Computed values

HSE06 on r²SCAN geometries gives a Zn atom (bonded to 4 O; 3.43 Å from the defect) at interstitial H (charge -1; as a hydroxyl; nearest metals Zn at 2.5 Å, In at 2.6 Å, Zn at 2.6 Å, In at 3.0 Å and Zn at 3.0 Å) in underdense amorphous InGaZnO4 of density 4.75 g/cm³ (remark: such values missed their lab check; a learned potential made the glass; it may ionize in a larger cell; metals trap two of the electrons, and in HSE06 such forms are almost never as stable as charge +1) a C_Q(⁶⁷Zn) of 37.3 MHz.